First-principles data

[r²SCAN] Pd3Bi (I4/mmm): states at the Fermi level per eV per atom of its element (Pd 4d) = 0.26, states at the Fermi level per eV per atom of its element (Bi 6s) = 0.044, states at the Fermi level per eV per atom of its element (Bi 6p) = 0.38
[r2SCAN+U+rVV10] CrSbI6 (C2): quadrupole coupling size (Sb) = 7.06 MHz, highest NQR line (Sb) = 1.95 MHz
[r2SCAN+rVV10 shifted to the HSE06 gap] C18H14O2 (P-1): onset of direct absorption at 1 per μm = 2.87 eV, calculated onset above band gap = 0.09 eV, onset of direct absorption at 10 per μm = 3.47 eV, direct absorption at 589 nm = 0.00 per μm, efficiency of an ideal solar cell 0.5 μm thick by direct absorption = 5.9 %
[r²SCAN] YAsO (Imm2): calculated band gap = 0.00 eV
[r²SCAN] Hf3Ir2Au3 (P-62m): width of hyperbolic range = 0.00 eV, mean interband ε2 from 800 to 2500 nm = 44
[r2SCAN+U] Cd2FeIrO6 (P2_1/c): net moment = 0.00 μB/atom
[r2SCAN+rVV10 shifted to the HSE06 gap] C6H6AsBrO3 (P2_1/c): onset of direct absorption at 1 per μm = 5.02 eV, calculated onset above band gap = 0.03 eV, onset of direct absorption at 10 per μm = 5.12 eV, direct absorption at 589 nm = 0.00 per μm, efficiency of an ideal solar cell 0.5 μm thick by direct absorption = 0.0 %
[r²SCAN] K2PaIrO6 (Fm-3m): net moment = 0.00 μB/atom
[r²SCAN] ScHf2Zn3 (P4/mmm): states at the Fermi level = 0.64 per eV per atom
[r²SCAN] 6H-Ba3ZnRu2O9: distance to the next valence band of its spin = 0.00 eV
[r2SCAN+rVV10] SnNb4Se8 (C2/m): permittivity at 633 nm (ε1) = 16, permittivity at 633 nm (ε2) = 6.4
[r²SCAN] InGaSn (I4mm): states at the Fermi level per eV per atom of its element (In 5s) = 0.12, states at the Fermi level per eV per atom of its element (In 5p) = 0.25, states at the Fermi level per eV per atom of its element (Ga 4s) = 0.10, states at the Fermi level per eV per atom of its element (Ga 4p) = 0.27, states at the Fermi level per eV per atom of its element (Sn 5s) = 0.078, states at the Fermi level per eV per atom of its element (Sn 5p) = 0.38
[r²SCAN] Co3(N2H4)2(N3)6 (P2_1/c): net moment = 0.27 μB/atom
[r²SCAN] LaMgZn10 (Pmmm): permittivity at 633 nm (ε1) = -9.5, permittivity at 633 nm (ε2) = 33
[r²SCAN] LiSbP2O7 (P2_1), 121Sb Mössbauer spectroscopy: isomer shift against InSb (Sb) = -8.66 mm/s, quadrupole coupling (Sb) = 11.88 mm/s, field gradient Vzz (Sb) = -27.1 ×10²¹ V/m², field gradient's asymmetry (Sb) = 0.18
[r²SCAN] FePdCu (P2_1/m): mean Bader charge (Fe) = 0.55 e, mean Bader charge (Pd) = -0.54 e, mean Bader charge (Cu) = -0.01 e
[r²SCAN] V2Co9Al (P4/mmm): permittivity at 633 nm (ε1) = -8.9, permittivity at 633 nm (ε2) = 40
[r2SCAN+rVV10] Ba2NBr (R3m): nearest neighbours (Ba–N) = 2.77 Å, nearest neighbours (Ba–Br) = 3.42 Å
[r2SCAN+rVV10] SrCaSb2As2 (Pm): states at Fermi level with spin-orbit coupling = 0.27 per eV per atom
[r2SCAN shifted to the HSE06 gap] MgPaUO6 (P-31c): refractive index at 589 nm (across c) = 2.06, refractive index at 589 nm (along c) = 2.03
[r²SCAN] Y3MgPd4 (P4/mmm) (remark: metallic, and in good metals electrons carry most of the heat): bulk over shear modulus = 2.93, longitudinal sound speed = 4.31 km/s, transverse sound speed = 2.09 km/s, mean sound speed = 2.35 km/s, Debye temperature = 257 K, minimum lattice thermal conductivity = 0.64 W/(m K)
[r²SCAN] Pd7InSi2 (I4/mmm): unscreened plasma energy of free electrons = 4.86 eV, least unscreened plasma energy over polarisations = 4.68 eV, plasmonic quality −ε1/ε2 at 633 nm = 0.35, sunlight absorbed by an opaque piece = 37 %, daylight through a 10 nm film = 26 %, width of hyperbolic range = 0.00 eV
[r²SCAN] CdSiAsP (I2_12_12_1): elastic constant (C11) = 114 GPa, elastic constant (C12) = 53.5 GPa, elastic constant (C13) = 60.3 GPa, elastic constant (C22) = 116 GPa, elastic constant (C23) = 60.6 GPa, elastic constant (C33) = 98.3 GPa
[r²SCAN] Pd2Sn3 (P6_3/mmc) (remark: metallic, and in good metals electrons carry most of the heat): bulk over shear modulus = 2.97, longitudinal sound speed = 4.05 km/s, transverse sound speed = 1.95 km/s, mean sound speed = 2.20 km/s, Debye temperature = 235 K, minimum lattice thermal conductivity = 0.57 W/(m K)